Simulation summary

orthorhombic SnGeO₄ (space group Cmmm, orthorhombic), superlattice, 1/1 stacking
functional: rigid-ion Morse (force field)
bulk elastic modulus: 247 GPa

orthorhombic AgSbSe (space group Pnma, orthorhombic)
functional: PET-OMat-S (machine-learned potential)
bulk elastic modulus: 36 GPa

monoclinic CuAgIn₂Te₄ (space group Pm, monoclinic), superlattice, 1/1 stacking
functional: PET-OMat-S (machine-learned potential)
bulk elastic modulus: 38 GPa

monoclinic HfTiW₄N₂ (space group P2₁/m, monoclinic), superlattice, 2/2 stacking
functional: MACE-MPA-0 (machine-learned potential)
bulk elastic modulus: 278 GPa

CrFeCoRu (space group I-4m2), 1 + 1 superlattice
functional: MACE-MPA-0 (machine-learned potential)
bulk elastic modulus: 204 GPa

tetragonal Co₂Cu (space group I4/mmm, tetragonal)
functional: EAM (force field)
bulk elastic modulus: 154 GPa

tetragonal MnCoFe₂Al₈ (space group P4/mmm, tetragonal), superlattice, 1/1 stacking
functional: PET-OMat-S (machine-learned potential)
bulk elastic modulus: 136 GPa

trigonal Cr₃Fe₃N₂ (space group P321, trigonal), superlattice, 1/1 stacking
functional: MACE-MPA-0 (machine-learned potential)
bulk elastic modulus: 207 GPa